Calculations on a surface W atom (bonded to H and 10 W; level with the adsorbate-free surface's top heavy atom; one of 2 alike) beside the adsorbed product of the step aniline → NHPh* + H* (aniline dissociates at a bond to H) on pristine tungsten (110) substrate (at a coverage of 0.88/nm²) with RPBE ΔSCF on r2SCAN+rVV10 geometries (remark: its lab check passed, but had no case like this; the product may have lower forms) yield a core-level W 4f7/2 binding energy (from the Fermi level, calibrated to one measured line) of 31.20 eV and a core-level W 4f7/2 binding-energy shift (relative to the substrate's own line) of -0.19 eV.